First-principles data

1. R3m phase of InGaZnO4 with germanium impurities occupying 4% of the gallium lattice sites (4.9×10²⁰ per cm³), crystal with separate Ga and Zn layers, neutral dopants in a periodic supercell, undoped r2SCAN lattice parameters, without SOC: r²SCAN (remark: not checked against measurements) Fermi level above the conduction band edge (undoped host with as many electrons in jellium) 0.789 eV
2. bare GaN(10-10) surface, band of the Ga-N stretch of N bonded to three Ga and Hf (mixed with the symmetric Hf-N stretch of N bonded to three Ga and Hf; the higher in wavenumber of 2 such; one mode per cell) at the reacting site after the step HfCl4 → HfCl3* + Cl*, A_cell = 1.0 nm²: rev-vdW-DF2 (remark: the product may have lower forms) mean length of the stretching bonds 1.987 Å
3. NiCl2* + H* → NiCl* + HCl* on Si-terminated NiSi2(111) with a H precoverage of 7.8 per nm², lateral cell area: 1.15 nm²: r2SCAN+rVV10//rev-vdW-DF2 (remark: the same calculation in rev-vdW-DF2 missed its lab check on clean surfaces' barriers; an adsorbed state may be short-lived; the layer rearranges into a higher form than its reference, and a lower one may exist) reverse activation barrier from the separately adsorbed products 0.85 eV
4. monoclinic Ga2O3, Be replacing Ga (Be_Ga), charge 0, spin 1/2, on the Ga site with 4 O at a mean 1.84 Å, about Cs symmetry, nucleus: Ga with 6 O at 1.92 to 2.09 Å, 2.09 Å from the atom with the most spin, mean of 2 alike: HSE (remark: the isotropic part lacks core polarization) isotropic ⁶⁹Ga hyperfine coupling a -50.9 MHz, axial ⁶⁹Ga hyperfine coupling b (A∥ = a + 2b) -0.89 MHz